Calculated properties

| Crystal | Symmetry | Case | Functional | Remark | Result |
|---|---|---|---|---|---|
| rhombohedral GeSe | - | +1% (0001) biaxial strain | rSCAN | doubtful: it relaxed to a cell whose proportions differ from the given one's by over 8% | energy relative to the unstrained cell 1.321 meV/atom; mean in-plane stress, positive in tension 0.835 GPa |
| Ni₄CoSi₁₀ | I4/m | +1% (001) biaxial strain | GGA-PBEsol | doubtful | energy relative to the unstrained cell 1.707 meV/atom |
| Al₂GaN₃ | P3m1 | +1% (0001) biaxial strain | PET-MAD-S 1.6 (machine-learned potential) | - | energy relative to the unstrained cell 2.872 meV/atom; mean in-plane stress, positive in tension 4.216 GPa |
| rock-salt CrN | - | under uniaxial strain of -2% in the [111] direction | SevenNet-0 (machine-learned potential) | not the ground state | energy relative to the unstrained cell -0.913 meV/atom; uniaxial stress, positive in tension 1.533 GPa |
| Sr2NCl | R-3m | -4.5% biaxial strain in the (0001) plane | PET-MAD-S 1.6 (machine-learned potential) | - | energy relative to the unstrained cell 36.70 meV/atom; mean in-plane stress, positive in tension -5.891 GPa |
| Fe₅Mn₂ | R3̄m | under uniaxial strain of +4.5% in the [0001] direction | MACE-MPA-0 (machine-learned potential) | - | energy relative to the unstrained cell 13.23 meV/atom; uniaxial stress, positive in tension 8.357 GPa |
| HfWO4 | Pc | +2.25% shear strain between [001] and [010] | r²SCAN | - | energy relative to the unstrained cell 2.112 meV/atom; shear stress 2.776 GPa |
| ordered Hf₀.₂₅Zr₀.₂₅Ti₀.₅O₂ | C2/m | under uniaxial strain of -1.5% in the [001] direction | GGA-PBE | - | energy relative to the unstrained cell 1.227 meV/atom; uniaxial stress, positive in tension -2.107 GPa |